* TaNb4VN6 [P-6], +2% uniaxial strain along [1-100]: PBEsol volume per atom 11.0 Å³/atom
* monoclinic Co2NiSn2S2 [C2/m, No. 12]: PBE volume per atom 16.1 Å³/atom
* trigonal CoAgGa [P3m1, No. 156], AFM, alternating (10-10) planes: vdW-DF-cx net magnetic moment μ 0.00 μ_B/atom
* ZrNbNO3 [P21]: MACE-MPA-0 (machine-learned potential) formation energy from the elements -2.59 eV atom⁻¹
* orthorhombic MgCr2O4 (magnesium chromite) [Cmc2_1, No. 36], uniaxial ε_[001] = +1%, ε⊥ = 0: PBE CBM effective mass 2.03 m_e
* monoclinic In2GaAlP4 [Cm, No. 8], -1% equibiaxial strain in (001): PBEsol theoretical energy band gap 1.19 eV [expt.: unstrained Al0.25Ga0.25In0.5P (alloy, F-43m): band gap = 2.25 eV (disordered alloy, at direct-indirect crossover composition)]
* hexagonal WSeTe [P-6m2, No. 187]: PBE+D3(BJ) volume per atom 21.8 Å³/atom
* monoclinic ordered Ta0.5Nb0.5P [Cm, No. 8]: MACE-MPA-0 (machine-learned potential) arithmetic mean of the Voigt and Reuss shear moduli 112.5 GPa, Hill-averaged Young's modulus 282.5 GPa, Hill-averaged Poisson ratio 0.256, longitudinal acoustic velocity (polycrystalline average) 6.167 km/s, polycrystalline shear wave velocity 3.533 km/s, θD from the mean sound velocity 469.0 K